Calculated properties

pre-reaction complex of the gas-phase ligand exchange SiH2(OCH3)2 + BH3 → SiH3OCH3 + BH2OCH3, spin multiplicity 1 by PBE0-D3(BJ)//ωB97X-D3(BJ) (remark: not checked against measurements) => enthalpy change from the free reactants at 298 K -79.6 kJ/mol
reactant complex of the gas-phase abstraction Si(CH3)3(N(CH3)2) + Br → Si(CH2)(CH3)2(N(CH3)2) + HBr, spin doublet by PW6B95-D3(BJ)//ωB97X-D3(BJ) (remark: not checked against measurements) => enthalpy change from the free reactants at 298 K -75.0 kJ/mol
product complex of the gas-phase ligand exchange Rh(hfac)(CO)2 + SiH2I2 → RhI(CO)2 + SiH2IOC(CF3)(CHC(CF3)(O)), singlet; hfac: hexafluoroacetylacetonate by ωB97M-V//ωB97X-D3(BJ) (remark: not checked against measurements) => enthalpy change from the free reactants at 298 K -46.6 kJ/mol
the reactant complex of the gas-phase protolysis Sn(OH)3Cl + H2O → Sn(OH)4 + HCl, singlet by PW6B95-D3(BJ)//ωB97X-D3(BJ) (remark: not checked against measurements) => enthalpy change from the free reactants at 298 K -47.2 kJ/mol
complex of Ti(CH3)Cl2I with AlClI2 formed when Ti(CH3)Cl3 and AlI3 exchange ligands in the gas phase, spin multiplicity 1 by r²SCAN-D4//ωB97X-D3(BJ) (remark: not checked against measurements) => enthalpy change from the free reactants at 298 K -56.8 kJ/mol
reactant complex (RC) for the abstraction Si(OCH3)4(g) + Cl(g) → Si(OCH2)(OCH3)3(g) + HCl(g), spin doublet by ωB97M-V//ωB97X-D3(BJ) (remark: not checked against measurements) => enthalpy change from the free reactants at 298 K -26.6 kJ/mol
product complex of the gas-phase protolysis Rh(EtCp)(CO)2 + CH3OH → Rh(CH3O)(CO)2 + EtCpH, singlet; EtCpH: 1-ethylcyclopentadiene by r²SCAN-D4//ωB97X-D3(BJ) (remark: not checked against measurements) => enthalpy change from the free reactants at 298 K 51.8 kJ/mol
MoCl4···SiCl3 pre-reaction complex for gas-phase abstraction leading to MoCl3 + SiCl4, 2S + 1 = 4 by PBE0-D3(BJ)//ωB97X-D3(BJ) (remark: not checked against measurements) => enthalpy change from the free reactants at 298 K -49.8 kJ/mol
reactant complex of the gas-phase abstraction ScCp2Cl + SiCl3 → ScCp2 + SiCl4, spin doublet by ωB97M-V//ωB97X-D3(BJ) (remark: not checked against measurements) => enthalpy change from the free reactants at 298 K -62.1 kJ/mol
post-reactive complex in the gas-phase reaction of Si(NH2)3(OCH3) with NH3 to give Si(NH2)4 and CH3OH, spin multiplicity 1 by PW6B95-D3(BJ)//ωB97X-D3(BJ) (remark: not checked against measurements) => enthalpy change from the free reactants at 298 K 22.3 kJ/mol
intermediate of the gas-phase ligand exchange Ru(Me-amd)2(CO)2 + AlCl3 → Ru(Me-amd)Cl(CO)2 + Al(Me-amd)Cl2, singlet, with both the old and the new bonds; Me-amd: N,N'-dimethylacetamidinate by PW6B95-D3(BJ)//ωB97X-D3(BJ) (remark: not checked against measurements) => enthalpy change from the free reactants at 298 K -185.7 kJ/mol
pre-reaction complex of the gas-phase ligand exchange Zr(CH3)2Cl2 + Al(CH3)3 → Zr(CH3)3Cl + Al(CH3)2Cl, spin multiplicity 1 by r²SCAN-D4//ωB97X-D3(BJ) (remark: not checked against measurements) => enthalpy change from the free reactants at 298 K -77.5 kJ/mol
prereaction complex for gas-phase formation of Ta(OH)2Cl3 and HCl from Ta(OH)Cl4 and H2O by protonolysis, spin multiplicity 1 by r²SCAN-D4//ωB97X-D3(BJ) (remark: not checked against measurements) => enthalpy change from the free reactants at 298 K -72.6 kJ/mol
product complex of the gas-phase silylation Rh(acac)(cod) + SiHCl3 → Rh(SiCl3)(cod) + Hacac, singlet; Hacac: acetylacetone (enol), acac: acetylacetonate, cod: 1,5-cyclooctadiene by r²SCAN-D4//ωB97X-D3(BJ) (remark: not checked against measurements) => enthalpy change from the free reactants at 298 K -9.9 kJ/mol
the reactant complex of the gas-phase ligand exchange NiCl2 + SiH3N(CH3)2 → Ni(N(CH3)2)Cl + SiH3Cl, triplet by r²SCAN-D4//ωB97X-D3(BJ) (remark: not checked against measurements) => enthalpy change from the free reactants at 298 K -117.9 kJ/mol
prereaction complex for gas-phase formation of Al(PH2)F2 and HF from AlF3 and PH3 by protonolysis, spin multiplicity 1 by r²SCAN-D4//ωB97X-D3(BJ) (remark: not checked against measurements) => enthalpy change from the free reactants at 298 K -87.4 kJ/mol